According to PBEsol, the C38-type AlMnGe(001) surface (11.7 Å film) has a nearest-neighbor distance averaged over all atoms of 2.552 Å, a film thickness (nucleus to nucleus) of 9.465 Å and a shortest interatomic distance d_min of 2.517 Å.
According to PBEsol, monoclinic Au-Ag-Pd-In compound Au2AgPd5In2 (space group Pm) has an average volume per atom of 16 Å3/atom.